First-principles data

Q: What does RPBE//r2SCAN+rVV10 give for the etch step (*NH)2(*O)SiF + CH3F(g) → (*NH)(*O)SiF2 + *NH(CH3) (CH3F breaking the Si-N back bond; NH in place of two of the site's O neighbours) on hydroxylated (101) surface of α-cristobalite SiO$_{2}$ with 4.9 single silanol groups nm⁻² (periodic surface cell, 1.63 nm² in area) (remark: r2SCAN+rVV10 missed its lab check on barriers; a lower path may exist)?
A: The activation energy from the adsorbed state is 3.20 eV, the relative energy of the transition state, with the separated reactants as zero is 3.09 eV and the reverse reaction barrier with an intermediate as the initial state is 2.26 eV.

Task: estimate the r2SCAN molecular dynamics result for the recoil ejection of H from the surface of NH$_{2}$/NH-terminated β-Si$_{3}$N$_{4}$(0001) (6.0 and 6.0 nm⁻², respectively) (single trajectory, topmost H bonded to 1 surface N atom and given 5.363 eV of kinetic energy along the outward normal, 1.50 nm² supercell, T = 0 K).
Answer: pull-back force on H at 1.82 fs 5.35 eV/Å, pull-back force on H at 4.51 fs 2.40 eV/Å, pull-back force on H at 8.9 fs 0.54 eV/Å, pull-back force on H at 15.69 fs 0.11 eV/Å and pull-back force on H at 23.26 fs 0.03 eV/Å

Task: estimate the r2SCAN on HSE06 geometries result for a substitutional titanium impurity at the gallium site neighboring the gallium vacancy ($\mathrm{Ti_{Ga}}$–$\mathrm{V_{Ga}}$) in beta-gallia (charge 0, spin 1, on the Ga site with 4 O at a mean 1.84 Å and the Ga site with 4 O at a mean 1.84 Å, about C2h symmetry, nucleus: Ga with 4 O at 1.83 to 1.86 Å, 4.28 Å from the atom with the most spin, mean of 2 alike) (remark: the isotropic part lacks core polarization; in a test radical the isotropic part was over 25% off the all-electron value).
Answer: A$_{iso}$(⁶⁹Ga) -2.82 MHz and ⁶⁹Ga anisotropic hyperfine parameter b (A∥ = a + 2b) 0.17 MHz

Task: estimate the ωB97X-D3(BJ) result for gaseous POCl3 (name: phosphoryl chloride).
Answer: E$_{ZPE}$ 0.274 eV, lowest harmonic frequency 191 cm-1 and ω$_{max}$ (harmonic) 1358 cm-1

Task: estimate the harmonic transition-state theory on rev-vdW-DF2 result for the reaction CH3NH2* → CH2NH2* + H* on Ru/Si-terminated CsCl-type RuSi(110) (remark: this method missed its lab check on barriers).
Answer: log10(k$_{f}$/s⁻¹) at 200 °C 0.7, log10(k$_{f}$/s⁻¹) at 300 °C 2.8, log10(k$_{f}$/s⁻¹) at 400 °C 4.2, log₁₀(k_−1/s⁻¹), reverse step, per site with θ = 1 for each reacting adsorbate, T = 300 °C 6.7 and log10 of the reaction probability per incident gas molecule at 300 °C -4.5

Q: What does HSE06 at r2SCAN's lattice give for a substitutional carbon impurity at the oxygen site neighboring a substitutional tantalum impurity at the zirconium site ($\mathrm{C_{O}}$–$\mathrm{Ta_{Zr}}$) in monoclinic zirconium oxide (P2$_{1}$/c) (charge -1, at a 4-fold site of O, C1 symmetry, local vibrational mode: the only one, mainly a stretch of Ta-C) (remark: its lab check passed, but had no case like this)?
A: The harmonic vibrational frequency is 894 cm-1.

Task: estimate the PBEsol ΔSCF on r2SCAN geometries result for a substitutional gallium impurity at the aluminum site neighboring the oxygen vacancy ($\mathrm{Ga_{Al}}$–$\mathrm{V_{O}}$) in α-aluminium oxide (charge 0, atom: Ga with 4 O at 1.96 to 2.23 Å, part of the defect) (remark: such values missed their lab check, which had only other elements).
Answer: Ga 2p XPS chemical shift vs. Ga on the Al site (q = 0) -0.43 eV

Task: estimate the r2SCAN meta-GGA result for interstitial fluorine in a stack of amorphous HfO$_{2}$ sandwiched between Ru(0001) electrodes (interface 1, 2.7 Å on the electrode side, density per area 10.5×10¹³ cm⁻²) (remark: one site in one model; not checked against measurements).
Answer: E$_{f}$(E$_{F}$,electrode) relative to molecular F$_{2}$ 2.82 eV